Calculated properties

Formula; Symmetry; Functional; Result
Cu3TaTe4 (copper tantalum telluride); P-43m, #215; the study of doping limits (r2SCAN+rVV10, against HSE06's band edges); "p-type doping limit relative to the valence band maximum -0.27 eV; n-type doping limit below the CBM 0.24 eV"
BaInTe4Y; Pnma, #62; the study of doping limits (r2SCAN+rVV10, against HSE06's band edges); "p-type doping limit relative to the valence band maximum 0.12 eV; n-type doping limit below the CBM -0.22 eV"
NaCuTe; P4/nmm; the study of doping limits (r2SCAN+rVV10, against HSE06's band edges); "p-type doping limit relative to the valence band maximum -1.09 eV; n-type doping limit below the CBM 1.51 eV"
Li2BaSiSe4; I-42m; the study of doping limits (r2SCAN, against HSE06's band edges); "p-type doping limit relative to the valence band maximum -0.21 eV; n-type doping limit below the CBM 0.77 eV; max(n-type doping limit below CBM, p-type doping limit above VBM) 0.77 eV"
As2BeCaZn; P-3m1, #164; the study of doping limits (r2SCAN+rVV10, against HSE06's band edges); "p-type doping limit relative to the valence band maximum -1.18 eV; n-type doping limit below the CBM 0.22 eV"
K2SnO3; Pnma; the study of doping limits (r2SCAN, against HSE06's band edges); "p-type doping limit relative to the valence band maximum 0.49 eV; n-type doping limit below the CBM -0.45 eV"
KLaTe2; R-3m, #166; the study of doping limits (r2SCAN+rVV10, against HSE06's band edges); "p-type doping limit relative to the valence band maximum 0.29 eV; n-type doping limit below the CBM -0.40 eV"
BO3SbSr3; P63/mmc, #194; the study of doping limits (r2SCAN, against HSE06's band edges); "p-type doping limit relative to the valence band maximum -0.40 eV; n-type doping limit below the CBM 0.12 eV"
AlAs4GaSr3; C2, #5; the study of doping limits (r2SCAN+rVV10, against HSE06's band edges); "p-type doping limit relative to the valence band maximum -0.39 eV; n-type doping limit below the CBM 0.23 eV"
BrH3Sr2; P-3m1, #164; the study of doping limits (r2SCAN, against HSE06's band edges); "p-type doping limit relative to the valence band maximum 1.41 eV; n-type doping limit below the CBM 0.23 eV; min(n-type doping limit below CBM, p-type doping limit above VBM) 0.23 eV"
Ag2ZnSnS4; I-4; the study of doping limits (r2SCAN+rVV10, against HSE06's band edges); "p-type doping limit relative to the valence band maximum 0.18 eV; n-type doping limit below the CBM 0.26 eV"
chalcopyrite-type CuN2P; -; the study of doping limits (r2SCAN+rVV10, against HSE06's band edges); "p-type doping limit relative to the valence band maximum -1.28 eV; n-type doping limit below the CBM 2.21 eV"
BaBe2N2; I4/mcm, #140; the study of doping limits (r2SCAN+rVV10, against HSE06's band edges); "p-type doping limit relative to the valence band maximum 0.21 eV; n-type doping limit below the CBM -1.32 eV; max(n-type doping limit below CBM, p-type doping limit above VBM) 0.21 eV"
Ba3O26Si4Ta6; P-62m, #189; the study of doping limits (r2SCAN, against HSE06's band edges); p-type doping limit relative to the valence band maximum 1.64 eV
BaCu2SeS; Pnma; the study of doping limits (r2SCAN+rVV10, against HSE06's band edges); "p-type doping limit relative to the valence band maximum -0.91 eV; n-type doping limit below the CBM 1.45 eV"
Ca2BeAs2; Ibam; the study of doping limits (r2SCAN+rVV10, against HSE06's band edges); "p-type doping limit relative to the valence band maximum -0.45 eV; n-type doping limit below the CBM 0.37 eV"
CaB2C2; I4/mcm; the study of doping limits (r2SCAN+rVV10, against HSE06's band edges); "p-type doping limit relative to the valence band maximum -0.24 eV; n-type doping limit below the CBM -1.97 eV"
NiAs-type MgTe; P63/mmc; the study of doping limits (r2SCAN+rVV10, against HSE06's band edges); "p-type doping limit relative to the valence band maximum -0.37 eV; n-type doping limit below the CBM -0.55 eV"
B3Cu2I2N3; P321, #150; the study of doping limits (r2SCAN+rVV10, against HSE06's band edges); p-type doping limit relative to the valence band maximum 0.20 eV
chalcopyrite Sb2SiZn; -; the study of doping limits (r2SCAN, against HSE06's band edges); "p-type doping limit relative to the valence band maximum -0.28 eV; n-type doping limit below the CBM 0.58 eV"
SbO(AsO4); C2/c; the study of doping limits (r2SCAN, against HSE06's band edges); "p-type doping limit relative to the valence band maximum 1.75 eV; n-type doping limit below the CBM -0.81 eV"
chalcopyrite BCuS2; -; the study of doping limits (r2SCAN, against HSE06's band edges); "p-type doping limit relative to the valence band maximum -0.77 eV; n-type doping limit below the CBM 1.50 eV"
BLaN2; R-3c, #167; the study of doping limits (r2SCAN, against HSE06's band edges); "p-type doping limit relative to the valence band maximum 0.76 eV; n-type doping limit below the CBM -0.12 eV; max(n-type doping limit below CBM, p-type doping limit above VBM) 0.76 eV"
chalcopyrite zinc silicon arsenide; I-42d, #122; the study of doping limits (r2SCAN, against HSE06's band edges); "p-type doping limit relative to the valence band maximum -0.37 eV; n-type doping limit below the CBM 0.43 eV"
KPZn; P213, #198; the study of doping limits (r2SCAN, against HSE06's band edges); "p-type doping limit relative to the valence band maximum 0.04 eV; n-type doping limit below the CBM 0.15 eV"
NaInI2; R-3m; the study of doping limits (r2SCAN+rVV10, against HSE06's band edges); "p-type doping limit relative to the valence band maximum 0.24 eV; n-type doping limit below the CBM 1.66 eV; min(n-type doping limit below CBM, p-type doping limit above VBM) 0.24 eV"
vacancy-ordered double perovskite cesium hexachlorostannate; -; the study of doping limits (r2SCAN+rVV10, against HSE06's band edges); "p-type doping limit relative to the valence band maximum 0.39 eV; n-type doping limit below the CBM -0.54 eV"